HfTiCSb (space group P-6m2) / GGA-PBEsol / bulk modulus K: 151 GPa
GaVO4 (gallium vanadate) (space group Cmcm) / PET-OMAD-S (machine-learned potential) / bulk modulus K: 99 GPa